Computed values

HSE06 run on FrCu2F6 (space group No. 141) finished: calculated VBM–CBM gap = 0.00 eV
HSE06 run on Rb6Au2H3Br (space group No. 12) finished: calculated VBM–CBM gap = 1.68 eV